Ag₅TlTe₄ [Immm] by r²SCAN+rVV10 → imaginary part of the interband dielectric function at 3 eV 11, imaginary part of the interband dielectric function at 5 eV 7.4
In₃Na₃GeI₈ [R3̄m] by r²SCAN+rVV10 → modulus of the indium nuclear quadrupole coupling e²Qq/h 35.7 MHz, max. NQR freq. (In) 5.74 MHz, electric field gradient Vzz at Ge -0.035 ×10²¹ V/m², ηQ(Ge) 0.00, modulus of the germanium nuclear quadrupole coupling e²Qq/h 0.166 MHz, max. NQR freq. (Ge) 0.028 MHz
ordered Sr₀.₅Ca₀.₅B₆ [P4/mmm] by r2SCAN meta-GGA → electric field gradient Vzz at Sr 0.05 ×10²¹ V/m², ηQ(Sr) 0.00, modulus of the strontium nuclear quadrupole coupling e²Qq/h 0.392 MHz, max. NQR freq. (Sr) 0.065 MHz, electric field gradient Vzz at Ca -0.03 ×10²¹ V/m²
SbCl₂F₅ [P1̄] by r²SCAN+rVV10 shifted to the HSE06 gap → energy at which direct absorption first reaches 1 per micrometre 4.32 eV, calculated offset of the absorption onset above the band gap 1.36 eV, energy at which direct absorption first reaches 10 per micrometre 6.99 eV, direct absorption coefficient at 589 nm 0.00 per μm, ideal PCE at 0.5 μm absorber thickness (direct transitions only) 1.9 %